Q: What does HSE06 on r2SCAN+rVV10 geometries give for Hf₀.₅Zr₀.₅O₂ in the tetragonal P42/nmc structure with Mg replacing 6.25% of the cations, charge-balanced by vacancies on 3.12% of the O sites (epitaxial constraint: polar phase (111), biaxial strain +2%, orientation of lowest energy for this phase, 1 SQS, Hf₁₅Zr₁₅Mg₂O₆₂) (remark: not checked against measurements; the tetragonal cell is distorted, and is tetragonal only on average)?
A: The calculated band gap (counting any defect levels) is 5.60 eV.

Task: estimate the r2SCAN+rVV10 result for single Sn atom on freestanding monolayer 1H-MoSe₂ with one Mo and its six coordinating Se atoms removed (remark: this method missed its lab check; the empty opening is metastable).
Answer: binding energy (at its deepest site, against the free atom, positive if bound) 6.87 eV, energy relative to bulk Sn (at its deepest site) -3.48 eV and energy relative to an adatom on the pristine sheet (at its deepest site) -5.76 eV

Task: estimate the DFT-r2SCAN result for an In atom (with a share of the trapped electrons; neighbours O at 2.16, 2.18, 2.18 and 2.59 Å; nearest metal Zn at 3.03 Å; 2.01 Å from the defect) at an O vacancy (charge 0; the missing O was bonded to 2 In and 1 Zn; nearest metals In at 2.0 Å, Zn at 2.1 Å, In at 2.6 Å, In at 2.7 Å and Ga at 3.4 Å) in In-Ga-Zn oxide (amorphous, 3:1:1 metal atomic ratio) (remark: not checked against measurements; a learned potential made the glass; it may ionize in a larger cell; with the core hole its sign may differ).
Answer: initial-state In 1s binding-energy shift (relative to its element's mean in the defect-free film) 0.44 eV and initial-state In 1s binding-energy shift (relative to the same atom without the defect) 0.43 eV

Q: What does r2SCAN+rVV10 give for the reaction H2 → H* + H* (dissociative adsorption) on clean Ir(111) (cell cross-section 1.02 nm² parallel to the surface) (remark: this method missed its lab check on barriers; no saddle was found)?
A: The activation barrier (from the start of the path) is 0.00 eV.

Task: estimate the DD-r2SCAN result for substitutional Ge on the N site (Ge(N)) in β-Si₃N₄ (3-fold Si-coordinated N site, mean distance 1.73 Å, total magnetic moment 0 μB for q = +3 and 1 μB for q = +2, metastable configuration for q = +3) (remark: a lower electronic state was found; one charge is never the lowest (negative U); one vibration describes it poorly; such barriers missed their lab check, and real ones can be far lower).
Answer: classical capture barrier from the configuration-coordinate curves (hole capture at charge +2) 0.21 eV and Marcus capture barrier (hole capture at charge +2) 0.16 eV

Q: What does r2SCAN+rVV10 give for the reaction HfCp(NMe2)3 → C11H22HfN3* + H* (by C-H scission; HfCp(NMe2)3 = (cyclopentadienyl)tris(dimethylamido)hafnium) at a full inhibitor layer of hexafluoroacetylacetone (enol) (bound by Hhfac → C5HO2F6* + ½ H2; 2.5 per nm²), less one molecule per cell, on clean Ru(0001) (cell footprint 1.57 nm²)?
A: The Bader charge of the reacting Ru atom at the transition state is 0.06 e, the Bader charge of the reacting C atom at the transition state is 0.47 e and the Bader charge of the reacting H atom at the transition state is -0.14 e.

Q: What does DFT-HSE06 give for P on Si's site in alpha-quartz SiO2 [P3221] (in its lowest form at each charge) (remark: not checked against measurements)?
A: The lowest principal value of the elastic dipole (positive if it expands the crystal) (charge -1, Fermi level at the valence band top) is -4.0 eV, the middle principal value of the elastic dipole (positive if it expands the crystal) (charge -1, Fermi level at the valence band top) is 1.5 eV and the highest principal value of the elastic dipole (positive if it expands the crystal) (charge -1, Fermi level at the valence band top) is 5.9 eV.

Task: estimate the rev-vdW-DF2 result for CHCHCHCCH on Al-terminated θ-CuAl₂(001).
Answer: net Bader charge on the adsorbate -3.05 e, work function change on adsorption (one adsorbate per 1.46 nm²) -0.10 eV and highest harmonic wavenumber of the adsorbate 3009 cm-1

Q: What does LAK + Landauer transport give for the asymmetric 45.0° grain boundary (4 -4 1)/(-1 -14 10) (Σ99) in CsCl-type RuAl (remark: the same calculation in r2SCAN missed its lab check on pure metals' clean boundaries)?
A: The specific resistance is 1.51 fΩ m², the mean electron reflection probability is 67.3 % and the Landauer conductance per area is 0.4448 ×10¹⁵ S/m².

Task: estimate the HISS result for V_O + 2 H near the a-Al₂O₃/a-In₃GaZn₂O₈ interface (0.4 Å deep in a-Al₂O₃, measured from interface 2) (remark: one site in one model; shallow levels aren't counted; the passivant doesn't stay bonded at the defect; the defect moves or rebonds away from this site; includes a wider rearrangement of the stack; its depth differs with its charge).
Answer: stable charge with the Fermi level at the VBM of amorphous In3GaZn2O8 4 e and stable charge with the Fermi level at the CBM of amorphous In3GaZn2O8 2 e

Q: What does B3LYP-D4/C-PCM with no outer waters give for [Ta(CH₃O₃S)(OH)₄(H₂O)] dissolved in water (distorted octahedral, singlet, ligand bound by 1 sulfuryl O; ligand, in any protonation state: methanesulfonate)?
A: The O-H bond length of the most positive H is 0.971 Å, the zero-point energy is 334.9 kJ/mol and the coordination number of Ta is 6.

Task: estimate the PBE0-D3(BJ)//ωB97X-D3(BJ) result for the gas-phase EI fragmentation pathway C₂F₅Cl + e⁻ → CF₂ClCF₂ + F⁺ + 2e⁻ (parent molecule: chloropentafluoroethane).
Answer: thermochemical threshold energy at 0 K 22.55 eV